1. amorphous In-Ga-Zn oxide (In:Ga:Zn = 1:4:1), O atom (neighbours Ga at 1.82 Å (which has 4 O), Ga at 1.87 Å (5 O), Ga at 2.03 Å (5 O); 2.81 Å from the defect) at an O vacancy (charge 0; the missing O was bonded to 1 In and 2 Ga; nearest metals Ga at 1.8 Å, In at 1.8 Å, Ga at 2.6 Å, Ga at 3.3 Å and Ga at 3.3 Å), 1 eV broadening, energy scale calibrated to ZnO's measured peak: r2SCAN with half a core hole (remark: not checked against measurements; a learned potential made the glass) peak cross-section of the O K-edge absorption (1st of 4 peaks) 0.93 Mb, peak cross-section of the O K-edge absorption (2nd of 4 peaks) 1.31 Mb, peak cross-section of the O K-edge absorption (3rd of 4 peaks) 0.90 Mb, peak cross-section of the O K-edge absorption (4th of 4 peaks) 0.40 Mb
2. interstitial O near the interface of amorphous HfO2 on amorphous In2O3, 6.9 Å into the amorphous In2O3 from interface 1, bonded to 2 O at charge +2, bonded to 4 In at charge -2: HISS (remark: one site in one model; one charge is only metastable; the glass itself may hold the carrier; its depth differs with its charge; the same calculation in HSE06 missed its lab check) transition level above valence band of amorphous In2O3 (0/-1) 3.28 eV
3. TaP [I41md], free-standing 1.14 nm thick (001) film, 8 atomic layers, unlike faces with the top one Ta-terminated, with 9 O atoms/nm² adsorbed in an ordered layer on the top face, 300 K, current along the more conductive in-plane <100> axis: r²SCAN (remark: not checked against measurements; for the clean film: magnetic here, unlike the bulk, perhaps spuriously; for the clean film: functionals differ widely on its moments) ratio to the clean film's ballistic conductance (along the same crystal direction) 0.900
4. α-Al₂O₃(0001) (hydroxylated, bridging OH: 15.3 nm⁻²), band of the C-C stretch of CH bonded to two C (mixed with the bend of CH bonded to two C; the highest in wavenumber of 3 such; 2 modes per cell) at the reacting site after the step O-H* + SiPh(OMe)3 → O-SiPh(OMe)2* + MeOH, 1.4 nm² supercell: GGA-PBEsol (remark: not checked against measurements; the product may have lower forms) infrared intensity (per cell, field normal to the surface) 0.3 km/mol
5. O dangling bond (backed by one Ge) with added H near the interface of GeO2 on Ge(110), d_int = 1.6 Å (in a-GeO₂, from interface #1): r²SCAN (remark: one site in one model; this method missed its lab check) O-H bond length (charge state 0) 0.982 Å, harmonic O-H stretch wavenumber (charge state 0) 3349 cm-1, anharmonic O-H stretch wavenumber (charge state 0) 3045 cm-1, harmonic O-D stretch wavenumber (charge state 0) 2438 cm-1, anharmonic O-D stretch wavenumber (charge state 0) 2278 cm-1
6. gas-phase dissociative electron ionization of NbF₅(thf) with loss of F⁺, leaving neutral NbF₄(thf) and 2 outgoing electrons, thf: tetrahydrofuran: PBE0-D3(BJ)//ωB97X-D3(BJ) (remark: not checked against measurements) thermochemical threshold energy at 0 K 22.72 eV
7. (111) face of bare gold, ordered monolayer of the carboxylic acid C7HF5O2 (R-COOH → RCOO* + ½ H2, R = pentafluorophenyl), 2-molecule cell, 3.43 molecules/nm²: optB88-vdW on rev-vdW-DF2 geometries (remark: this kind of calculation missed its lab check; such changes were mostly too negative; noisy by about 0.05 eV; without the herringbone reconstruction) change in work function on coating 0.89 eV
8. a-InGaZnO₄ at a low density of 4.75 g/cm³, Zn atom (neighbours O at 1.88, 1.89 and 1.92 Å; nearest metal Ga at 3.04 Å; 2.85 Å from the defect) at an O vacancy (charge +2; the missing O was bonded to 1 In and 3 Zn; nearest metals Zn at 2.0 Å, Zn at 2.5 Å, In at 2.5 Å, Zn at 2.9 Å and Zn at 3.2 Å): r2SCAN ΔSCF (remark: not checked against measurements; a learned potential made the glass; without the cell's charged background, about 0.2 eV higher per unit of positive charge) core-level Zn 2p binding-energy shift (relative to its element's mean in the defect-free film) 0.75 eV
9. cleavage of the Ge-H bond of GeH(SiH₃)₂-H (a cluster model of SiGe) by HF with H₃O⁺ in aqueous solution, direct mechanism with no adduct intermediate, 3 additional explicit waters, preformed etchant complex at 1 mol/L: ωB97M-V/SMD//B3LYP-D4 (remark: this method missed its lab check) electronic energy of the reactant complex relative to the separated reactants -20.2 kJ/mol, electronic energy of the transition state relative to the separated reactants (Ge-F forms, Ge-H breaks and 3 H transfers) 88.7 kJ/mol, electronic energy of the product complex relative to the separated reactants -19.7 kJ/mol
10. Zr solute at the Σ3 (111)[11̄0] STGB in fcc Rh, 0.75 nm² per solute atom: GGA-PBEsol (remark: only its sign in r2SCAN was checked against measurements) Rice-Wang change in the work of separation per solute atom (negative if embrittling) (solute at its most stable site on either fracture surface) -0.30 eV
11. fluorinated m-ZrO₂(1̄11), F areal density 18.0 × 10¹⁴ cm⁻², reaction Zr(CH3COO)* + F* + CH3COOH(g) → Zr(CH3COO)2* + HF(g) at a top Zr atom (originally bonded to 6 F; already out on the surface, 6.4 Å from its lattice site), with surface reconstruction, 1.33 nm² surface cell: r2SCAN+rVV10 (remark: not checked against measurements; the surface has many rebuilt forms, and lower ones may exist; the surface is metastable, as it has a lower form) reaction energy of the ligand's uptake -0.55 eV
12. (010)-oriented monoclinic ZrO₂ between two (001)-oriented TiN electrodes, added Cl atom (bonded to 2 Zr at 2.53 to 2.61 Å and 1 Ti at 2.54 Å; 2.3 Å into the monoclinic ZrO2(010) from the electrode's outer plane) at Cl on O's site (2.3 Å into the monoclinic ZrO2(010) from the electrode's outer plane) in a stack: PBEsol ΔSCF on r2SCAN geometries (remark: atoms' shifts narrowly missed their lab check; one small model of the interface; the stack has a lower, rebuilt form; includes a wider rearrangement of the stack; the stack's own moments are left out; the oxide's binding energies are probably too high) core-level Cl 2p3/2 binding energy (from the Fermi level, calibrated to one measured line) 199.78 eV
13. (0001) face of beta-Si₃N₄ carrying 6.0 NH₂ sites and 6.0 NH sites per nm², band of the antisymmetric N-H stretch of weakly hydrogen-bonded NH2 bonded to Hf and Si (one mode per cell) at the reacting site before the step N-H* + N-HfCl3* → (N)2HfCl2* + HCl (earlier: HfCl4 binds at N-H and loses Cl as HCl), 1.5 nm² supercell: r2SCAN+rVV10 (remark: not checked against measurements) infrared intensity (per cell, field normal to the surface) 10 km/mol
14. tetragonal strontium titanium trioxide [I4/mcm, No. 140], tungsten incorporated on the titanium sublattice, charge +1, spin 1/2, about C1 symmetry, nucleus: W with 6 O at 1.88 to 1.97 Å, part of the defect and with the most spin: HSE (remark: transition-metal guests' couplings missed their lab check; some of the distortion may be the host's own; the orbital term is left out, and may be large; the isotropic part lacks core polarization; in a test radical the isotropic part was over 25% off the all-electron value) axial ¹⁸³W hyperfine coupling b (A∥ = a + 2b) -21.2 MHz
15. Si(100)(2×1)-Cl, one Cl atop each dimer atom, etch step (*Si)2(*SiCl)SiCl + Cl(g) → (*Si)(*SiCl)SiCl2 + *Si• (Cl• breaking the Si-Si back bond; biaxially strained by -2%), surface unit cell of 1.14 nm²: rev-vdW-DF2//r2SCAN+rVV10 (remark: r2SCAN+rVV10 missed its lab check on barriers; a barrierless path may exist; a lower path may exist; its electronic state is in doubt; semilocal DFT tends to lower or remove radicals' barriers; the saddle may be that of another motion) reverse barrier (from an intermediate) 1.35 eV
16. monoclinic ZrO2 [P21/c], N on O's site next to Ti on Zr's site, charge +3, on the O site with 3 Zr at 2.05 to 2.16 Å, atom: O with 1 N at 1.46 Å, 1 Ti at 1.98 Å and 2 Zr at 2.43 to 2.75 Å, 1.5 Å from the defect: PBEsol ΔSCF on r2SCAN geometries (remark: such values missed their lab check) core-level O 1s binding-energy shift (relative to the same site in the perfect crystal) 2.78 eV, core-level O 1s binding-energy shift (relative to the mean over O's sites in the perfect crystal) 2.56 eV
17. amorphous In-Ga-Zn oxide (In:Ga:Zn = 2:3:1), O atom (bonded to 2 In, 1 Ga and 1 Zn; 2.90 Å from the defect) at an O vacancy holding one H (charge -1; as H on metal; the missing O was bonded to 3 In and 1 Ga; nearest metals Ga at 2.0 Å, In at 2.3 Å, In at 2.3 Å, In at 2.4 Å and Ga at 2.8 Å): HSE06 on r2SCAN geometries (remark: such values missed their lab check; a learned potential made the glass; it may ionize in a larger cell; metals trap two of the electrons, and in HSE06 such forms are almost never as stable as charge +1; includes a lasting rearrangement of the glass) quadrupole coupling C_Q of ¹⁷O 3.59 MHz
18. Ta [Im-3m], Nb on Ta's site next to a vacancy of Ta, in the lowest form on its migration path: GGA-PBEsol (remark: a rival form or path lies close; this method missed its lab check) lowest principal value of the elastic dipole (positive if it expands the crystal) -10.6 eV, middle principal value of the elastic dipole (positive if it expands the crystal) -9.9 eV, highest principal value of the elastic dipole (positive if it expands the crystal) -9.9 eV
19. Hf₀.₇₅Zr₀.₂₅O₂:Gd (6.25 cat%) in the monoclinic P21/c phase with compensating V_O on 1.56% of sites, fully relaxed, single Hf₂₃Zr₇Gd₂O₆₃ SQS: HSE (remark: not checked against measurements) mean optical permittivity 4.26
20. Si-C bond cleavage of the SiF₃-CH₂OH cluster by F⁻ in aqueous solution (pristine or plasma-exposed low-k film model), with 3 extra explicit water molecules and 1 M etchant, via an associative route: ωB97M-V/SMD//B3LYP-D4 (remark: this method missed its lab check; no saddle was found, so a constrained structure stands in for it) electronic energy of the first transition state relative to the separated reactants (Si-F forms) -40.0 kJ/mol
21. NH₃-promoted Si–N hydrolysis of the silicon nitride model cluster Si(NH₂)₂(OH)-N(SiH₃)₂ in water, with 3 extra explicit water molecules and 1 M etchant, via an associative route: ωB97M-V/SMD//B3LYP-D4 (remark: this method missed its lab check; the change with temperature is unreliable; probably overstates the barrier, as another protonated group would leave first; ωB97M-V's Si-N barriers are far below those from measured etch rates) Gibbs energy barrier at 80 °C (largest rise from the reactants or any minimum reached first, even off the path) 88.6 kJ/mol, log10 of the Eyring rate per bond in s⁻¹ (80 °C, 1 mol/L of etchant) -0.2
22. hafnon (hafnium(IV) silicate), nitrogen incorporated on the oxygen sublattice neighboring lanthanum incorporated on the hafnium sublattice, charge-state-specific ground-state geometry: r²SCAN (remark: the pair may not be bound; not checked against measurements) transition level above valence band (-1/-2) 2.26 eV, pressure coefficient of the transition level's height above the valence band (-1/-2) 12 meV/GPa, pressure coefficient of the transition level's depth below the conduction band (-1/-2) 13 meV/GPa
23. HNMe2 adsorbed on α-cristobalite SiO2(101) with 4.9 OCH3 per nm², adsorbed as the whole molecule, 0.61 per square nanometre: r2SCAN+rVV10 (remark: not checked against measurements; distant slab atoms move, so it may depend on the cell's size) adsorption energy (negative if bound) -0.41 eV
24. ordered AlSb₀.₇₅As₀.₂₅ [P4̄3m, No. 215], silicon incorporated on the aluminum sublattice, ordered alloy, elemental reference states for all atomic chemical potentials: rev-vdW-DF2 with HSE06 band edges (remark: not checked against measurements) formation energy with Fermi level in mid gap 1.10 eV, most stable charge with Fermi level in mid gap 1 e
25. polar orthorhombic (Pca21) ZrO2 with S on 1.56% of the anion sites, stress-free, Zr32O63S cell, uniform polarization reversal through the tetragonal structure: r2SCAN+rVV10 mean travel of the anions relative to the cations 0.609 Å, effective charge of an anion over its travel -1.96 e
26. gold dialuminide (AuAl₂) [Fm3̄m, No. 225], antimony incorporated on the gold sublattice: r²SCAN (remark: not checked against measurements) solution energy (against bulk Sb and bulk Au) 1.87 eV
27. anatase TiO2 with 1 La for Ti and 1 V for Ti in 16 formula units, lowest arrangement found, stress-free, space group P1, the ideal anatase cell's axes a ≤ b, single domain at 0 K and fixed strain: GGA-PBEsol (remark: the same calculation in r2SCAN+rVV10 missed its lab check; the cell is polar, so this may be a frozen ferroelectric's response) mean static permittivity 45.0, static permittivity along a 55.4, static permittivity along b 47.2, static permittivity along c 32.6
28. an extra Ir atom in hydrogenated amorphous silicon, with 10% H, charge -1, Fermi level at mid-gap, mean over cells' lowest sites: r2SCAN+rVV10 on r2SCAN geometries (remark: not checked against measurements; a learned potential made the glass; the glass settled further in some cells) solution energy (against bulk Ir) -1.08 eV, solution energy (against a free Ir atom) -8.65 eV
29. ceria (ceric oxide) [Fm3̄m, No. 225], vanadium incorporated on the cerium sublattice, atoms exchanged with reservoirs of the pure elements: HSE (remark: a hybrid suits this metal reservoir poorly; not checked against measurements) formation energy with Fermi level in mid gap 4.05 eV, most stable charge with Fermi level in mid gap 1 e, formation energy with Fermi level at valence band top (charge +2) 1.63 eV, formation energy with Fermi level at valence band top (charge +1) 2.24 eV, formation energy with Fermi level at valence band top (charge -1) 8.16 eV
30. amorphous indium-zinc oxide (5:1 In:Zn), In atom (neighbours O at 2.05, 2.07 and 2.18 Å; H at 1.86 and 1.88 Å; nearest metal In at 3.27 Å; 1.78 Å from the defect) at an O vacancy holding two H (charge 0; as two H on metals; the missing O was bonded to 3 In; nearest metals In at 1.8 Å, In at 2.2 Å, In at 2.3 Å, In at 3.1 Å and In at 3.3 Å): LAK ΔSCF on r2SCAN geometries (remark: not checked against measurements; a learned potential made the glass; includes a lasting rearrangement of the glass) core-level In 3d binding-energy shift (relative to its element's mean in the defect-free film) -0.09 eV
31. AlH(CH₃)_ad on the mixed Al–Ni termination of NiAl(110) already covered by Ni adatoms at an areal density of 22.4 nm⁻², 0.94 nm² surface supercell: r2SCAN+rVV10//rev-vdW-DF2 (remark: the same calculation in rev-vdW-DF2 missed its lab check on clean surfaces; may include the slab's own magnetism; an adsorbed state may be short-lived) formation energy (against Al(s) and CH4(g)) -1.40 eV, change in adsorption energy from the clean surface (positive if weaker) -0.73 eV
32. Si vacancy near the interface of a pseudomorphic Ge layer grown on Si(001), 0.7 Å inside Si, measured from interface 1, 2 Ge + 2 Si bonded: r²SCAN (remark: one site in one model; one charge is only metastable; a nearby site is lower; a lower state of another sort isn't counted; the same calculation in HSE06 missed its lab check) transition level above valence band of Ge (0/-1) -0.28 eV, transition level above valence band of Ge (-1/-2) -0.06 eV